Calculated properties

When the Al4 Fe3 Ni1 (001) surface (P4/mmm) (top layer Fe, then Al, Fe, Al and Ni) is calculated with r2SCAN meta-GGA, the work function is 4.43 eV.
We ran r2SCAN meta-GGA on the H_i–Sr_Hf complex in ordered Hf0.5Zr0.5O2 (Pc) (modeled as an ordered alloy) and found that its metastable transition level above valence band (0/-1) is 0.26 eV and its metastable transition level above valence band (-2/-3) is 1.80 eV.
We ran HSE06 hybrid DFT on the S4 Sn1 Sr3 (101) surface (I4/mmm) (top layer half a plane of SnS, then SrS, from the bulk band edges) and found that its ionization energy is 4.43 eV.
When the (10-11) surface of In3AlO6 (R-3) (ending in half a plane of In over O and InO2, from the bulk band edges) is calculated with r2SCAN meta-GGA, the electron affinity is 4.42 eV.